Calculated properties

GGA-PBEsol predicts that NbZrO4 (space group R-3m) ([0001] axis strained by +2%, remaining dimensions unchanged) has a density of states within about 0.2 eV of the Fermi level of 1.035 states/eV per atom, an energy relative to the unstrained cell of 3.700 meV/atom and a uniaxial stress, positive in tension of 5.891 GPa.

OFR2 predicts that Ga6PtCa (space group P4/mmm) ((001) biaxial strain, ε = -0.5%) has a density of states within about 0.2 eV of the Fermi level of 0.288 states/eV per atom.

GGA-PBEsol predicts that WIn2Br6 (space group Fm-3m) has a density of states within about 0.2 eV of the Fermi level of 0.954 states/eV per atom.

r2SCAN-L gives TaInFe2O6 (space group R3) a density of states within about 0.2 eV of the Fermi level of 1.185 states/eV per atom, a spin polarisation near the Fermi level of -14.32 % and a largest spin moment on one atom of 3.570 μB.

HSEsol gives C15 Ni2Sc a density of states within about 0.2 eV of the Fermi level of 0.433 states/eV per atom.

GGA-PBEsol gives Co2Ta2SiGe (space group Pm) (in the unit cell of Ta2Pt2SiGe) a density of states within about 0.2 eV of the Fermi level of 0.805 states/eV per atom.

MS2 gives CaBi2NbO6 (space group R3) a density of states within about 0.2 eV of the Fermi level of 0.214 states/eV per atom.

DFT-LDA gives CaRhPtSi2 (space group I-4m2) a density of states within about 0.2 eV of the Fermi level of 0.450 states/eV per atom.

GGA-PBEsol gives Zn3N2 (space group R-3c) a density of states within about 0.2 eV of the Fermi level of 0.049 states/eV per atom.

SG4 gives Cu2ZnSnSe2Te2 (space group C2) (+2.25% uniaxial strain along [001], other dimensions held) a density of states within about 0.2 eV of the Fermi level of 0.089 states/eV per atom.

r2SCAN meta-GGA predicts that TaFe4Cd (space group F-43m) has a density of states within about 0.2 eV of the Fermi level of 0.866 states/eV per atom, a spin polarisation near the Fermi level of -38.69 %, a shear modulus (Hill average) of 88.49 GPa, a Young's modulus (Hill average) of 217.4 GPa, an elastic constant C11 of 224.6 GPa and an elastic constant C12 of 87.86 GPa.

GGA-PBEsol predicts that U2NiZnSn2 (space group P-6m2) (+3% biaxial strain in the (0001) plane) has a density of states within about 0.2 eV of the Fermi level of 1.323 states/eV per atom, a spin polarisation near the Fermi level of 29.09 %, an energy relative to the unstrained cell of 15.79 meV/atom and a mean in-plane stress, positive in tension of 4.867 GPa.